Calculated properties

Calculations on an As dangling bond (backed by one As, one Ga and one In) with added OH near the interface of Al2O3 on As-terminated In0.5Ga0.5As(001) (0.9 Å below the upper Al2O3/As-terminated In0.5Ga0.5As(001) interface (interface 1), in the In0.5Ga0.5As) with r2SCAN (remark: one site in one model; one charge is only metastable; a lower structure may be missing; the passivant also bonds to other atoms; the passivant doesn't stay bonded at the defect; the defect moves or rebonds away from this site; a nearby site is lower; a lower state of another sort isn't counted; the same calculation in HSE06 missed its lab check) yield a Fermi level position above the In0.5Ga0.5As VBM where the stable charge state changes between 0 and -1 of -0.46 eV.